Computed values

PBEsol gives a neutral Pt-on-Ni antisite (site 3 of 3) in CoPt3Ni2 (space group C2/m) (36-atom cell) a density of states within about 0.4 eV of the Fermi level of 1.299 states/eV per atom, a spin polarisation near the Fermi level of -35.32 %, a net spin moment of the cell of 25.61 μB and a largest spin moment on one atom of 1.941 μB. r2SCAN gives the (110) cubic ScNbRuRh surface (space group F-43m, no. 216) (13.4 Å film) a mean distance to the nearest neighbour of 2.667 Å, a distance between the film's outermost nuclei of 11.86 Å and a shortest distance between two atoms of 2.529 Å.